| formula | space group | case | method | remark | result |
|---|---|---|---|---|---|
| amorphous InGaZnO$_{4}$ quenched at 3 K/ps | - | O atom (bonded to 2 In, 1 Ga and 1 Zn at 1.83 to 2.26 Å), melt-quench model no. 2, without defects | r2SCAN with semicore states | such values missed their lab check; a learned potential made the glass | oxygen-17 quadrupolar coupling C_Q 3.87 MHz |
| alpha-quartz SiO2 | P3221 | S on O's site next to interstitial H, charge +1, C1 symmetry, local vibrational mode: the 2nd highest of 2, a bend or wag of H across its bond to S, in a phonon gap | r2SCAN | may lie within the host's longitudinal optical band | kinetic energy distribution (KED) fraction for the H atom in the defect 0.76; squared amplitude of the normalised mass-weighted eigenvector on one S atom at a distance of 1.36 Å from the defect H 0.03; tilt of the defect H atom's oscillation direction away from the c-axis 52 ° |
| clean Ru(0001) | - | diethyl disulfide adsorbed, simulation cell cross-section 1.01 nm² | RPBE//r2SCAN+rVV10 | not checked against measurements | ΔE$_{ads}$ for the molecularly adsorbed state (negative = stable) 0.57 eV |
| polar orthorhombic hafnia | Pca2$_{1}$ | point defect Ti$_\text{Hf}$, spin state with total moment 1 μB for defect charge +1 and 0 μB for defect charge 0 | r2SCAN | the same atoms are lower as another defect; one charge would lose its carrier to a band; such energies were too low in their lab check | E$_{em}$ for electron capture at q = +1 (vertical, if radiative) 3.94 eV; optical ionization energy (vertical) for hole detrapping from charge +1 0.99 eV |